First-principles data

amidinate adlayer of MeC(NMe)2 on NiSi(111) terminated by both Ni and Si, 1.16 nm² cell, Me-amd: N,N'-dimethylacetamidinate / rev-vdW-DF2 (remark: not checked against measurements) / integral formation energy per adsorbate at 0.9 nm⁻² coverage, vs. CH₄(g), NH₃(g) and H₂(g): 2.38 eV / integral formation energy per adsorbate at 1.7 nm⁻² coverage, vs. CH₄(g), NH₃(g) and H₂(g): 2.53 eV / integral formation energy per adsorbate at 2.6 nm⁻² coverage, vs. CH₄(g), NH₃(g) and H₂(g): 2.60 eV / integral formation energy per adsorbate at 3.5 nm⁻² coverage, vs. CH₄(g), NH₃(g) and H₂(g): 3.02 eV
an adlayer of OH on Si-terminated C49-TiSi2(021) (axes a < c < b), 1.36 nm² cell / optB88-vdW//rev-vdW-DF2 (remark: not checked against measurements; the surface itself rearranges; may be far too high, as forms that rebuild the surface were set aside) / ΔE_f per adsorbate at 13.3 nm^-2 vs. H₂O(g) and H₂(g), mean: -1.19 eV
Mo(110) slab with a CH₃O adsorbate layer, 1.12 nm² cell / r2SCAN+rVV10//rev-vdW-DF2 / integral formation energy per adsorbate at 11.6 nm⁻² coverage, vs. CH₄(g), H₂O(g) and H₂(g): 0.23 eV / integral formation energy per adsorbate at 12.5 nm⁻² coverage, vs. CH₄(g), H₂O(g) and H₂(g): 0.42 eV
layer of surface-bound NH on a (110) slab of tetragonal MoSi₂ terminated by both Mo and Si atoms, 1.25 nm² cell / RPBE//rev-vdW-DF2 (remark: not checked against measurements; the surface itself rearranges; may be far too high, as forms that rebuild the surface were set aside) / ΔE_f per adsorbate at 14.4 nm^-2 vs. NH₃(g) and H₂(g), mean: 0.67 eV
an adlayer of MeCp on Rh(111), 1.01 nm² cell / optB88-vdW//rev-vdW-DF2 (remark: not checked against measurements) / ΔE_f per adsorbate at 1.0 nm^-2 vs. CH₄(g) and H₂(g), mean: 4.12 eV / ΔE_f per adsorbate at 2.0 nm^-2 vs. CH₄(g) and H₂(g), mean: 4.23 eV / ΔE_f per adsorbate at 3.0 nm^-2 vs. CH₄(g) and H₂(g), mean: 4.56 eV
Cp/Ru(0001), 1.02 nm² cell / r2SCAN+rVV10//rev-vdW-DF2 (remark: not checked against measurements) / ΔE_f per adsorbate at 1.0 nm^-2 vs. CH₄(g) and H₂(g), mean: 4.03 eV / ΔE_f per adsorbate at 2.0 nm^-2 vs. CH₄(g) and H₂(g), mean: 4.11 eV / ΔE_f per adsorbate at 2.9 nm^-2 vs. CH₄(g) and H₂(g), mean: 4.33 eV / ΔE_f per adsorbate at 3.9 nm^-2 vs. CH₄(g) and H₂(g), mean: 4.55 eV